Calculated properties

formula & case & method & remark & result \\
\hline
Cd-doped GaSb (F-43m, 2.7×10²⁰ cm⁻³, 1.56% of Ga sites substituted) & neutral dopants in a periodic supercell, lattice constants fixed at the undoped r2SCAN+rVV10 values, without SOC & LAK on r²SCAN geometries & not checked against measurements & number of valence-band holes per acceptor 1 \\
SiGe (space group F-43m) doped with Mg to 1.5×10²¹ cm⁻³ (6.25% substitution of Si) & ordered alloy, neutral dopants in a periodic supercell, undoped r2SCAN lattice parameters, without SOC & LAK on r²SCAN geometries & not checked against measurements; one dopant per cell can't show mixed charge states & number of valence-band holes per acceptor 2 \\
BP (F-43m) with Si on 3.12% of the P sites (1.3×10²¹ cm⁻³) & periodic array of neutral dopants, at the undoped r2SCAN lattice, no spin-orbit coupling & LAK on r²SCAN geometries & not checked against measurements & number of valence-band holes per acceptor 1 \\
Zn-doped SiGe (F-43m, 3.7×10²⁰ cm⁻³, 1.56% of Ge sites substituted) & ordered alloy, neutral dopants in a periodic supercell, undoped r2SCAN lattice parameters, without SOC & r²SCAN & not checked against measurements & number of valence-band holes per acceptor 2 \\
MoTe$_{2}$ (2H polytype, P63/mmc) containing 2.6×10²⁰ Nb atoms per cm³ on 2% of its Mo lattice sites & bulk layered structure, periodically repeated neutral impurities, r2SCAN+rVV10 lattice of the pure host, spin-orbit coupling not included & r²SCAN on r²SCAN+rVV10 geometries & not checked against measurements & number of valence-band holes per acceptor 1 \\
Be-doped Si (Fd-3m, 3.12 at.% substitutional Be, 1.5×10²¹ cm⁻³) & periodic neutral impurities, r2SCAN lattice of the undoped host, spin-orbit coupling neglected & r²SCAN & not checked against measurements & number of valence-band holes per acceptor 2 \\
crystalline InAlP$_{2}$ (P-4m2) with 3.4×10²⁰ cm⁻³ of Mg impurities at 3.12% Al-site occupancy & ordered alloy, neutral dopants in a periodic supercell, undoped r2SCAN lattice parameters, without SOC & LAK on r²SCAN geometries & not checked against measurements & number of valence-band holes per acceptor 1 \\
Be-doped InSb (F-43m, 2.3×10²⁰ cm⁻³, 1.56% of In sites substituted) & neutral dopants in a periodic supercell, lattice constants fixed at the undoped r2SCAN+rVV10 values, without SOC & r²SCAN & not checked against measurements & number of valence-band holes per acceptor 1 \\
WSe$_{2}$ (2H polytype, P63/mmc) containing 6.7×10²⁰ P atoms per cm³ on 2.08% of its Se lattice sites & bulk layered structure, periodically repeated neutral impurities, r2SCAN+rVV10 lattice of the pure host, spin-orbit coupling not included & LAK on r²SCAN+rVV10 geometries & not checked against measurements & number of valence-band holes per acceptor 1 \\
InAs (space group F-43m) doped with Sn to 1.1×10²¹ cm⁻³ (6.25% substitution of As) & neutral dopants in a periodic supercell, lattice constants fixed at the undoped r2SCAN+rVV10 values, without SOC & LAK on r²SCAN geometries & not checked against measurements & number of valence-band holes per acceptor 1 \\
2H-MoTe2 (P63/mmc) with As on 1.56% of the Te sites (4.1×10²⁰ cm⁻³) & bulk layered crystal, periodic array of neutral dopants, at the undoped r2SCAN+rVV10 lattice, no spin-orbit coupling & r²SCAN on r²SCAN+rVV10 geometries & not checked against measurements & number of valence-band holes per acceptor 1 \\
Mg-doped GaP (F-43m, 3.9×10²⁰ cm⁻³, 1.56% of Ga sites substituted) & periodic neutral impurities, r2SCAN lattice of the undoped host, spin-orbit coupling neglected & LAK on r²SCAN geometries & not checked against measurements & number of valence-band holes per acceptor 1 \\
Zn-doped AlP (F-43m, 7.6×10²⁰ cm⁻³, 3.12% of Al sites substituted) & periodic neutral impurities, r2SCAN lattice of the undoped host, spin-orbit coupling neglected & TASK on r²SCAN geometries & not checked against measurements & number of valence-band holes per acceptor 1 \\
AlP (space group F-43m) doped with Be to 1.5×10²¹ cm⁻³ (6.25% substitution of Al) & periodic neutral impurities, r2SCAN lattice of the undoped host, spin-orbit coupling neglected & HSE06 on r²SCAN geometries & not checked against measurements & number of valence-band holes per acceptor 1; calculated E$_{g}$ (undoped host) 2.284 eV \\
ZnSe (space group F-43m) doped with Na to 1.4×10²¹ cm⁻³ (6.25% substitution of Zn) & periodic neutral impurities, r2SCAN lattice of the undoped host, spin-orbit coupling neglected & LAK on r²SCAN geometries & not checked against measurements & number of valence-band holes per acceptor 1 \\
crystalline Si$_{3}$Ge (P-4m2) with 7.5×10²⁰ cm⁻³ of Be impurities at 2.08% Si-site occupancy & ordered alloy, periodic neutral dopants, site beside 2 Si and 2 Ge, undoped r2SCAN lattice, site symmetry mm2, no SOC & r²SCAN & not checked against measurements; another form is close in energy, and other methods may prefer it & number of valence-band holes per acceptor 2 \\